Q: What does HSEsol give for a 2D sheet of WMoTeS3 (remark: doubtful)?
A: The CBM depth below vacuum is 4.74 eV.

Q: What does HSE06@PBE give for a 2D sheet of germanium monophosphide?
A: The CBM depth below vacuum is 3.69 eV.

As measured, SiO2 (amorphous) has an electron affinity of 0.9 eV (300 K, approximate).
Task: estimate the DFT (PBEsol) result for β-cristobalite silicon(IV) oxide (110) in I-42d, tetragonal (d_slab = 5.3 Å).
Answer: CBM depth below vacuum 3.31 eV

Task: estimate the PBE+D3 result for a 2D sheet of Sb4Se3Te3 (remark: doubtful).
Answer: CBM depth below vacuum 4.42 eV